Calculated properties

[DD-RSH-CAM] ferroelectric LiNbO3 (space group R3c), Ag on Li's site: distance from the Ag atom to its nearest neighbour, O (charge +4) = 1.95 Å, displacement of the Ag atom from the lattice site (charge +4) = 0.27 Å, distance from the Ag atom to its nearest neighbour, O (charge +3) = 1.97 Å, displacement of the Ag atom from the lattice site (charge +3) = 0.22 Å, distance from the Ag atom to its nearest neighbour, O (charge +2) = 2.14 Å, displacement of the Ag atom from the lattice site (charge +2) = 0.12 Å